Simulation summary

compound; space group; case; theory; remark; top optical phonon [cm-1]
trigonal CdSnF6; P312; on the lattice of MgSnF6; r2SCAN meta-GGA; without LO-TO splitting; 644
Cd3ZnTe4; I-42m; -; r2SCAN meta-GGA; without LO-TO splitting; 168
trigonal SrMgAu2Ga2; P-3m1; -; DFT (PBEsol); without LO-TO splitting; 228
tetragonal ZnCdO2; P4/mmm; +2.4% uniaxial strain along [001]; PBEsol+U; without LO-TO splitting; 463
orthorhombic Hf3RuN4; Cmmm; -; DFT (PBEsol); without LO-TO splitting; 561
tetragonal Pb4CdS3Se2; I4mm; +2.25% biaxial strain in the (110) plane, other dimensions held; DFT (PBEsol); without LO-TO splitting; 203
rhombohedral Cd3Zn2Te5; R3m; +3% uniaxial strain along [11-20], other dimensions held; DFT (PBEsol); without LO-TO splitting; 181
B2PSb; R3m; at 12 GPa; DFT (PBEsol); without LO-TO splitting; 840